Computed values

crystal & system & method & remark & result \\
\hline
the reaction HCOOH* → HCOO* + H* on Ru(10-15) precovered with 1.2 dmpd per nm² & 1.69 nm² cell, dmpd: 2,4-dimethylpentadienyl & harmonic transition-state theory on r²SCAN+rVV10//rev-vdW-DF2 & the same calculation in rev-vdW-DF2 missed its lab check on clean surfaces' barriers & log₁₀ of the forward rate constant k$_f$ (s⁻¹) at 200 °C 11.1; log₁₀ of the forward rate constant k$_f$ (s⁻¹) at 300 °C 11.6; log₁₀ of the forward rate constant k$_f$ (s⁻¹) at 400 °C 12.0; base-10 logarithm of the per-site reverse rate constant in s⁻¹ at 300 °C and unit coverages -1.1 \\
reaction Ir(CH2CHCHCH2)(Cp)* → Ir(CH2CHCCH2)(Cp)* + H* on Ir(111) precovered with 1.9 (Cp) per nm² & 1.61 nm² cell & harmonic transition-state theory on r²SCAN+rVV10//rev-vdW-DF2 & the same calculation in rev-vdW-DF2 missed its lab check on clean surfaces' barriers; the layer has a lower arrangement that the search missed; may be too fast, as any rise to the separated fragments isn't counted & log₁₀ of the forward rate constant k$_f$ (s⁻¹) at 200 °C 11.8; log₁₀ of the forward rate constant k$_f$ (s⁻¹) at 300 °C 12.0; log₁₀ of the forward rate constant k$_f$ (s⁻¹) at 400 °C 12.1 \\
the reaction CH3NHCCH* → CH3NCCH* + H* on Al/Cu-terminated θ-CuAl2(101) & - & harmonic transition-state theory on optB88-vdW//rev-vdW-DF2 & the same calculation in rev-vdW-DF2 missed its lab check on barriers; the surface itself rearranges & log₁₀ of the forward rate constant k$_f$ (s⁻¹) at 200 °C -0.1; log₁₀ of the forward rate constant k$_f$ (s⁻¹) at 300 °C 2.1; log₁₀ of the forward rate constant k$_f$ (s⁻¹) at 400 °C 3.7; base-10 logarithm of the per-site reverse rate constant in s⁻¹ at 300 °C and unit coverages 3.2; log10 of the reactive sticking coefficient at 300 °C 0.0 \\
the reaction SiIN(C(CH3)(NCH3))(CH3)* → Me-amd* + SiI* on Co/Si-terminated CoSi2(110) & Me-amd: N,N'-dimethylacetamidinate & harmonic transition-state theory on r²SCAN+rVV10//rev-vdW-DF2 & the same calculation in rev-vdW-DF2 missed its lab check on barriers & log₁₀ of the forward rate constant k$_f$ (s⁻¹) at 200 °C 10.2; log₁₀ of the forward rate constant k$_f$ (s⁻¹) at 300 °C 10.7; log₁₀ of the forward rate constant k$_f$ (s⁻¹) at 400 °C 11.1; base-10 logarithm of the per-site reverse rate constant in s⁻¹ at 300 °C and unit coverages 3.0 \\
surface step Rh(acac)3* → Rh(acac)2* + acac* on a slab of Rh(111) carrying 5.7 preadsorbed CO per nm² & 1.57 nm² cell, acac: acetylacetonate & harmonic transition-state theory on RPBE//rev-vdW-DF2 & the saddle has no imaginary mode on a rigid slab; DFT didn't follow the whole path; may be too fast, as any rise to the separated fragments isn't counted; the reactant is unbound in this method, so this means little & log₁₀ of the forward rate constant k$_f$ (s⁻¹) at 200 °C 0.4; log₁₀ of the forward rate constant k$_f$ (s⁻¹) at 300 °C 2.7; log₁₀ of the forward rate constant k$_f$ (s⁻¹) at 400 °C 4.3 \\
SiI$_3$CH$_3$* → SiI$_2$CH$_3$* + I* on Si/Ti-terminated Ti$_5$Si$_3$(0001) & - & harmonic transition-state theory on r²SCAN+rVV10//rev-vdW-DF2 & the same calculation in rev-vdW-DF2 missed its lab check on barriers; run without spin, with rev-vdW-DF2's change with spin added; the program warned about an electronic state; it probably has a faster way to split; DFT didn't follow the whole path & log₁₀ of the forward rate constant k$_f$ (s⁻¹) at 200 °C 10.4; log₁₀ of the forward rate constant k$_f$ (s⁻¹) at 300 °C 10.8; log₁₀ of the forward rate constant k$_f$ (s⁻¹) at 400 °C 11.0; base-10 logarithm of the per-site reverse rate constant in s⁻¹ at 300 °C and unit coverages -20.2; log10 of the reactive sticking coefficient at 300 °C 0.0 \\
splitting of Ni(CH$_2$CHCH$_2$)$_2$* into Ni(CH$_2$CHCH$_2$)* and CH$_2$CHCH$_2$* on the silicon-terminated (111) face of NiSi$_2$ already carrying 7.8 adsorbed hydrogen atoms per square nanometer & 1.15 nm² cell & harmonic transition-state theory on optB88-vdW//rev-vdW-DF2 & the same calculation in rev-vdW-DF2 missed its lab check on clean surfaces' barriers; the layer rearranges into a higher form than its reference, and a lower one may exist; may be too fast, as any rise to the separated fragments isn't counted & log₁₀ of the forward rate constant k$_f$ (s⁻¹) at 200 °C 9.7; log₁₀ of the forward rate constant k$_f$ (s⁻¹) at 300 °C 10.4; log₁₀ of the forward rate constant k$_f$ (s⁻¹) at 400 °C 10.9 \\
dissociation of adsorbed SiH$_2$I$_2$ into SiHI$_2$* and H* on Si-terminated NbSi$_2$(10$\bar{1}$2) bearing 3.9 N(CH$_3$)$_2$ per nm² & 1.53 nm² cell & harmonic transition-state theory on RPBE//rev-vdW-DF2 & an adsorbed state may be short-lived; it may split as it lands; the surface itself rearranges; the layer rearranges into a higher form than its reference, and a lower one may exist; only an estimate, as no saddle converged; the reactant is unbound in this method, so this means little & log₁₀ of the forward rate constant k$_f$ (s⁻¹) at 200 °C -7.5; log₁₀ of the forward rate constant k$_f$ (s⁻¹) at 300 °C -4.1; log₁₀ of the forward rate constant k$_f$ (s⁻¹) at 400 °C -1.7 \\
Hf(NH$_3$)F$_4$* → Hf(NH$_2$)F$_4$* + H* on Hf/N-terminated HfN(100) & - & harmonic transition-state theory on rev-vdW-DF2 & this method missed its lab check on barriers & log₁₀ of the forward rate constant k$_f$ (s⁻¹) at 200 °C 1.9; log₁₀ of the forward rate constant k$_f$ (s⁻¹) at 300 °C 3.6; log₁₀ of the forward rate constant k$_f$ (s⁻¹) at 400 °C 4.8; base-10 logarithm of the per-site reverse rate constant in s⁻¹ at 300 °C and unit coverages -8.3 \\
the reaction SiF3I* → SiF2I* + F* on Si-terminated HfSi(210) (axes b < c < a) & - & harmonic transition-state theory on r²SCAN+rVV10//rev-vdW-DF2 & the same calculation in rev-vdW-DF2 missed its lab check on barriers; only an estimate, as no saddle converged & log₁₀ of the forward rate constant k$_f$ (s⁻¹) at 200 °C 6.9; log₁₀ of the forward rate constant k$_f$ (s⁻¹) at 300 °C 7.7; log₁₀ of the forward rate constant k$_f$ (s⁻¹) at 400 °C 8.3; base-10 logarithm of the per-site reverse rate constant in s⁻¹ at 300 °C and unit coverages -4.5; log10 of the reactive sticking coefficient at 300 °C -2.3 \\
splitting of adsorbed CO$_2$ into adsorbed CO and one O adatom on the Si-terminated (112) face of tetragonal WSi$_2$ precovered with oxygen at an areal density of 12.9 atoms/nm² & 1.24 nm² cell & harmonic transition-state theory on rev-vdW-DF2 & this method missed its lab check on clean surfaces' barriers; the surface itself rearranges; the layer rearranges into a higher form than its reference, and a lower one may exist; may include a further rebuilding of the surface & log₁₀ of the forward rate constant k$_f$ (s⁻¹) at 200 °C 0.3; log₁₀ of the forward rate constant k$_f$ (s⁻¹) at 300 °C 2.7; log₁₀ of the forward rate constant k$_f$ (s⁻¹) at 400 °C 4.4; base-10 logarithm of the per-site reverse rate constant in s⁻¹ at 300 °C and unit coverages -3.0; log10 γ (reaction probability per gas-phase collision with the surface, no blocking by the layer, 300 °C) -8.0 \\
elementary step Al(N(CH$_3$)$_2$)2(C5H5)* → Al(N(CH$_3$)$_2$)2* + C5H5* over IrAl(110) with mixed Al/Ir termination & - & harmonic transition-state theory on r²SCAN+rVV10//rev-vdW-DF2 & the same calculation in rev-vdW-DF2 missed its lab check on barriers; an adsorbate's ring lies on the surface, and has nearly left its metal; the barrier may be too low, as DFT didn't follow the whole path & log₁₀ of the forward rate constant k$_f$ (s⁻¹) at 200 °C 7.0; log₁₀ of the forward rate constant k$_f$ (s⁻¹) at 300 °C 8.2; log₁₀ of the forward rate constant k$_f$ (s⁻¹) at 400 °C 9.0 \\
bond-breaking step MoCl$_5$* → MoCl$_4$* + Cl* on boron-precovered molybdenum (321), 16.2 B nm⁻² & 1.11 nm² cell & harmonic transition-state theory on r²SCAN+rVV10//rev-vdW-DF2 & the same calculation in rev-vdW-DF2 missed its lab check on clean surfaces' barriers; it may split as it lands; the search may have missed a lower arrangement of the layer; may be too fast, as any rise to the separated fragments isn't counted & log₁₀ of the forward rate constant k$_f$ (s⁻¹) at 200 °C 10.7; log₁₀ of the forward rate constant k$_f$ (s⁻¹) at 300 °C 11.1; log₁₀ of the forward rate constant k$_f$ (s⁻¹) at 400 °C 11.3 \\
transfer of the cyclic ligand from Ni(cyclo[C(CHCH$_3$)CHCHCHCH])* to the Al-terminated Ni$_2$Al$_3$(10$\bar{1}$1) surface, leaving a bare Ni adatom & - & harmonic transition-state theory on RPBE//rev-vdW-DF2 & the surface itself rearranges & log₁₀ of the forward rate constant k$_f$ (s⁻¹) at 200 °C -2.8; log₁₀ of the forward rate constant k$_f$ (s⁻¹) at 300 °C -0.1; log₁₀ of the forward rate constant k$_f$ (s⁻¹) at 400 °C 1.9 \\
reaction Co(iPr-amd)2* → Co(CH3CH(CH2)NC(CH3)NCH(CH3)CH3)(iPr-amd)* + H* on Co/Si-terminated CoSi(100) precovered with 0.6 iPr-amd per nm² & 1.56 nm² cell, iPr-amd: N,N'-diisopropylacetamidinate & harmonic transition-state theory on rev-vdW-DF2 & this method missed its lab check on clean surfaces' barriers; an adsorbed state may be short-lived; the barrier may be far too high, as the path may not begin at the reactant's lowest pose; may be too fast, as any rise to the separated fragments isn't counted & log₁₀ of the forward rate constant k$_f$ (s⁻¹) at 200 °C -2.2; log₁₀ of the forward rate constant k$_f$ (s⁻¹) at 300 °C 0.2; log₁₀ of the forward rate constant k$_f$ (s⁻¹) at 400 °C 2.0 \\
the reaction dmap* + H2O2* → Hdmap* + OOH* on Ni(111) & Hdmap: 1-dimethylamino-2-propanol, dmap: 1-dimethylamino-2-propoxide & harmonic transition-state theory on rev-vdW-DF2 & this method missed its lab check on barriers; close to its periodic image, so may depend on the cell's size; no saddle was found on the path; a reactant or product has no intact minimum; further bonds break past the saddle & log10 of the forward rate constant in s⁻¹ at 200 °C, per site at unit coverages 10.2; log10 of the forward rate constant in s⁻¹ at 300 °C, per site at unit coverages 10.7; log10 of the forward rate constant in s⁻¹ at 400 °C, per site at unit coverages 11.0 \\